First-principles data

Crystal & Space group & Case & Functional & Result \\
\hline
KP₄N₇ & Pnma, orthorhombic & C incorporated on the N sublattice & the study of a defect (r²SCAN, against HSE06's band edges) & photon energy at the acceptor emission maximum 2.85 eV; ΔEf of the defect at midgap under optimal growth conditions for its formation 0.68 eV \\
HfZrN₂IBr & P2₁/m, monoclinic & C incorporated on the N sublattice & r²SCAN+rVV10, against HSE06's band edges & photon energy at the acceptor emission maximum 1.87 eV; classical carrier capture barrier ΔEb 2.59 eV \\
K₄Cu₂Te₂S & C2/c, monoclinic & Ni incorporated on the Cu sublattice & r²SCAN, against HSE06's band edges & photon energy at the acceptor emission maximum 1.77 eV; classical carrier capture barrier ΔEb 1.93 eV \\
copper(I) tetrabromoaluminate & P4̄2c, tetragonal & Se incorporated on the Br sublattice & the study of a defect (r²SCAN+rVV10, against HSE06's band edges) & photon energy at the acceptor emission maximum 1.85 eV; ΔEf of the defect at midgap under optimal growth conditions for its formation 0.94 eV \\
Mg3CdS4 & Cmmm & P on S's site & r²SCAN+rVV10, against HSE06's band edges & photon energy at the acceptor emission maximum 1.00 eV; classical carrier capture barrier ΔEb 0.48 eV \\
Mg3ZnS4 & Pmn21 & P on S's site & r²SCAN, against HSE06's band edges & photon energy at the acceptor emission maximum 1.93 eV; classical carrier capture barrier ΔEb 1.67 eV \\